Calculated properties

1. HfO2(001) (monoclinic, fluorinated, bridging F: 7.6 nm⁻²), surface O atom (bonded to 2 Hf, and to Zr of the adsorbate; 0.2 Å below the adsorbate-free surface's top heavy atom) beside intact adsorbed ZrCl4, adsorption density 0.95 nm⁻²: r2SCAN ΔSCF on r2SCAN+rVV10 geometries (remark: its lab check passed, but had no case like this; one of several forms of this termination; the surface is metastable, as it has a lower form) core-level O 1s binding energy (from the vacuum level of the adsorbate-free surface, calibrated to one measured line) 536.50 eV, core-level O 1s binding-energy shift (relative to the substrate's own line) 0.06 eV, initial-state part of the O 1s shift (relative to the substrate's own line) -0.06 eV, final-state (screening) part of the O 1s shift (relative to the substrate's own line) 0.12 eV